DFT results

We ran HSE06 on r2SCAN geometries on a vacant N site at the perfect screw dislocation of basal type in aluminium nitride (space group P6₃mc, #186) (Burgers vector 1/3⟨11-20⟩, line along ⟨11-20⟩, core structure: shuffle set, in the middle of a six-membered ring, one defect per 12.4 Å of line) (remark: the same calculation in r2SCAN missed its lab check in Si) and found that its defect–dislocation interaction energy, attraction counted as positive, Fermi energy 0.27 eV above the valence band edge is 2.77 eV and its defect–dislocation interaction energy, attraction counted as positive, Fermi energy 5.28 eV above the valence band edge is 3.22 eV.